DFT results

Compound & System & Method & Remark & Free-surface segregation energy from a substitutional site in bulk Mo (negative if bound) (solute at its most stable site on either fracture surface) [eV] \\
\hline
ruthenium at the Σ3 (110) twist boundary in body-centered cubic molybdenum & one solute atom per 0.84 nm² & r2SCAN & not checked against measurements & -0.61 \\